{"compound": "amorphous SiBCN with 8 at.% H (Si₂₈B₂₄N₅₄C₈H₁₀ model)", "system": "reaction B-C + H2 → B-H + H-C of one molecule with one B-C bond, at one 1.57 Å bond picked as typical, with the attacked B bonded to 2 N and 1 C, and the leaving C to 2 B and 2 Si at angles of 108°, 113° and 114° to the bond, at the transition state", "method": "r²SCAN+rVV10", "remark": "the glass is a bond-switching model; other bonds change too", "Bader charge of the attacked B [e]": 2.11, "Bader charge of the leaving C [e]": -2.31, "Bader charge of the molecule's attacking H [e]": -0.39, "Bader charge of the transferred H [e]": 0.01}
{"compound": "BPSG oxide with atomic ratios B/Si = 3/14 and P/Si = 2/14 (simulation cell Si₂₈B₆P₄O₇₅)", "system": "reaction B-O + NH3 → B-NH2 + H-O of one molecule with one B-O bond, at one 1.36 Å bond picked for a low product, with the attacked B bonded to 3 O, and the leaving O to 1 B and 1 Si at an angle of 149° to the bond, at the transition state", "method": "r²SCAN+rVV10", "remark": "the glass is a bond-switching model", "Bader charge of the attacked B [e]": 2.39, "Bader charge of the leaving O [e]": -1.51, "Bader charge of the molecule's N [e]": -1.52, "Bader charge of the transferred H [e]": 0.58}